With r2SCAN+SOC, we obtain for FeRh₂In (space group No. 123) a computed E_g of 0.00 eV. Calculations on Mo₄RhPt₃ (space group No. 38) with DFT (PBEsol) yield a formation enthalpy of -0.34 eV atom⁻¹. Calculations on MnFeAl (space group P4/nmm) with hybrid DFT (HSE06) (remark: doubtful) yield a frequency of the lowest Γ-point optical mode (negative values denote imaginary frequencies) of 92.63 cm⁻¹. Calculations on TaCr2 (space group Fd-3m) (-1% uniaxial strain along [111]) with hybrid DFT (HSE06) yield a frequency of the lowest Γ-point optical mode (negative values denote imaginary frequencies) of 155.7 cm⁻¹. With DFT (PBEsol), we obtain for ScZrP2 (space group P4/mmm) a formation enthalpy of -1.53 eV atom⁻¹. Calculations on Ti₃Pt₃GeSi₂ (space group No. 44) with optB88-vdW (remark: doubtful) yield a conduction-band effective mass of 0.53 m₀. With DFT (PBEsol), we obtain for Li2CaSi (space group F-43m) (remark: doubtful: the gap is so narrow that the bands may be inverted) a direction-averaged hole mass m_h (harmonic mean) of 0.613 m₀. Calculations on ordered YTa₀.₅Nb₀.₅Si (space group No. 115) with r2SCAN+D3(BJ)-ATM yield a N(E) within ~0.2 eV of E_F of 0.954 states/eV per atom. Calculations on Cd₃SnSe₄ (space group No. 221) with DFT (LDA) yield a formation enthalpy of -0.46 eV atom⁻¹. With Stillinger-Weber (force field), we obtain for ordered CdS₀.₂Se₀.₈ (space group No. 160) a G_Hill of 32.99 GPa, a Young's modulus E in the Hill approximation of 82.48 GPa, an elastic constant C11 of 101.7 GPa, an elastic constant C12 of 33.40 GPa, an elastic constant C13 of 29.87 GPa and an elastic constant C33 of 105.2 GPa. With MACE-MPA-0 (machine-learned potential), we obtain for K₂RbBiF₆ (space group No. 146) (+2% isotropic strain within the (112̄0) plane) a total energy per atom referenced to zero strain of 1.798 meV/atom and a mean biaxial stress (tension positive) of 0.628 GPa. With PET-OMat-S+D3(BJ) (machine-learned potential), we obtain for rutile stannic oxide (ε_biax = -3.6% in the (100) plane, all other strains zero) a total energy per atom referenced to zero strain of 45.61 meV/atom and a mean biaxial stress (tension positive) of -16.04 GPa. With DFT (PBEsol), we obtain for antifluorite dimagnesium carbide (+2.25% isotropic strain within the (110) plane) an atomic volume of 13.8 Å^3/atom. With hybrid DFT (HSE06), we obtain for WAu₅ (space group No. 65) a N(E) within ~0.2 eV of E_F of 0.433 states/eV per atom. With DFT (r2SCAN), we obtain for layered perovskite Rb₂MgF₄ (uniaxial [100] strain of +3%) (remark: without LO-TO splitting) a highest optical phonon frequency at Γ of 442 cm⁻¹. Calculations on ScHfMo₄ (space group No. 216) with PET-OMat-S (machine-learned potential) yield a formation enthalpy of -0.08 eV atom⁻¹.